r2SCAN+rVV10 predicts that PbS [P-1] has a bulk modulus B of 39 GPa. In the lab, PbS (cubic, Fm-3m) shows a bulk modulus of 62 GPa (polycrystal, 293 K).
DFT (r2SCAN) gives the (101) surface of Sc7Pd40BeSn8 [I4/mmm] a surface energy of 1.40 J/m².
PBEsol with ACBN0's U's gives CuVO4 [Imma] an average ACBN0 Hubbard U on the p orbitals of the most electronegative anion of 5.4 eV.
RPA on RPBE's orbitals, for r2SCAN's lowest face gives Hf3In2B4 [P-6m2] a surface energy in the random phase approximation of 0.68 J/m².